Simulation summary

Task: estimate the r²SCAN+rVV10 result for polar Pca2₁ ZrO2 with cation-site fractions of 3.12% Si and 3.12% Ti (stress-free, one quasi-random Zr30SiTiO64 cell) (remark: the polar phase is strongly distorted).
Answer: effective coordination number of silicon 4.0, mean Si bond length 1.678 Å, effective coordination number of zirconium 6.4, mean Zr bond length 2.132 Å, effective coordination number of titanium 5.4 and mean Ti bond length 1.964 Å

Q: What does r²SCAN+rVV10 give for polar Pca2₁ ZrO2 with cation-site fractions of 3.12% Si and 3.12% Sn (stress-free, one quasi-random Zr30SiSnO64 cell)?
A: The effective coordination number of silicon is 4.9, the mean Si bond length is 1.783 Å, the effective coordination number of zirconium is 6.5, the mean Zr bond length is 2.137 Å, the effective coordination number of tin is 6.1 and the mean Sn bond length is 2.084 Å.